r2SCAN+rVV10 predicts that a C atom (in a molecule with no bond to the surface; bonded to 2 C and Si) of intact adsorbed SiPh(OMe)3 on β-Si3N4(0001) with 6.0 NH2 and 6.0 NH per nm² (coverage 0.67 per nm²) has a bond length C-C of 1.40 Å, a bond length C-Si of 1.85 Å and a height above the adsorbate-free surface's top heavy atom of 3.4 Å. RPBE gives the C–C complex ($\mathrm{C_{S}}$–$\mathrm{C_{S}}$) in tungstenite (tungsten disulphide) (P6$_3$/mmc, #194) (2H phase, experimental lattice parameters, charge state 0, D$_{3h}$ symmetry) a bond length C-C (at the defect) of 1.799 Å.